Simulation summary

formula  symmetry  system  theory  distance from the Bi atom to its nearest neighbour, O (charge +1) [Å]  displacement of the Bi atom from the lattice site (charge +1) [Å]
ZrO2  P42/nmc  Bi on Zr's site  r2SCAN  2.08  0.00